Calculated properties

AlN, Ca incorporated on the Al sublattice adjacent to Zr incorporated on the Al sublattice, charge +1, spin 1/2, about C1 symmetry, nucleus: Ca with 5 N at 2.16 to 2.76 Å, part of the defect, 2.19 Å from the atom with the most spin by HSE06 (remark: the isotropic part lacks core polarization) → principal ⁴³Ca hyperfine value (smallest in size) -9.21 MHz, principal ⁴³Ca hyperfine value (middle in size) -9.39 MHz, principal ⁴³Ca hyperfine value (largest in size) -36.0 MHz